According to transition-state theory on optB88-vdW//r2SCAN+rVV10, tricarbonyl(trimethylenemethane)ruthenium adsorbed on a full inhibitor layer of butanethiol (bound by BuSH → C4H9S* + H*; 0.8 per nm²) on bare amorphous HfO2 surface (1.19 nm² cell) (remark: not checked against measurements; one patch of a glass that a learned potential made; with estimated vibrations) has an Arrhenius activation energy of molecular desorption at 250 °C of 1.18 eV, a lg(k_des/s⁻¹), molecular desorption, T = 150 °C of 3.0, a lg(k_des/s⁻¹), molecular desorption, T = 250 °C of 5.7 and a lg(k_des/s⁻¹), molecular desorption, T = 350 °C of 7.5.

According to transition-state theory on r2SCAN+rVV10, Mo(CO)6 adsorbed on a full inhibitor layer of hexanethiol (bound by HexSH → C6H13S* + ½ H2; 5.6 per nm²), less one molecule per cell, on pristine TiN(100) (1.78 nm² cell) (remark: not checked against measurements; with estimated vibrations) has an Arrhenius activation energy of molecular desorption at 250 °C of 0.44 eV, a log10 of the frequency factor for molecular desorption in s⁻¹ at 250 °C of 16.4, a lg(k_des/s⁻¹), molecular desorption, T = 150 °C of 11.2, a lg(k_des/s⁻¹), molecular desorption, T = 250 °C of 12.2 and a lg(k_des/s⁻¹), molecular desorption, T = 350 °C of 12.9.

According to transition-state theory on ωB97M-V//r2SCAN+rVV10, dicarbonyl(cyclopentadienyl)(ethyl)ruthenium adsorbed on a full inhibitor layer of bis(dimethylamino)dimethylsilane (bound by SiMe2(NMe2)2 + H* → SiC4H12N* + C2H7N; 2.1 per nm²), less one molecule per cell, on amorphous SiO2 with 4.1×10¹⁴ OH/cm² (1.45 nm² cell) (remark: not checked against measurements; one patch of a glass that a learned potential made; the reference layer relaxed to a lower form; the slab has a lower form; with estimated vibrations) has an Arrhenius activation energy of molecular desorption at 250 °C of 0.73 eV, a lg(k_des/s⁻¹), molecular desorption, T = 150 °C of 9.2, a lg(k_des/s⁻¹), molecular desorption, T = 250 °C of 10.9 and a lg(k_des/s⁻¹), molecular desorption, T = 350 °C of 12.0.

According to transition-state theory on r2SCAN+rVV10, HfCl4 adsorbed on a full inhibitor layer of acetone (bound by acetone → C3H5O* + ½ H2; 4.7 per nm²), less one molecule per cell, on bare W(110) surface (1.48 nm² cell) (remark: not checked against measurements; with estimated vibrations) has an Arrhenius activation energy of molecular desorption at 250 °C of 0.56 eV, a log10 of the frequency factor for molecular desorption in s⁻¹ at 250 °C of 16.5, a lg(k_des/s⁻¹), molecular desorption, T = 150 °C of 9.7, a lg(k_des/s⁻¹), molecular desorption, T = 250 °C of 11.0 and a lg(k_des/s⁻¹), molecular desorption, T = 350 °C of 11.9.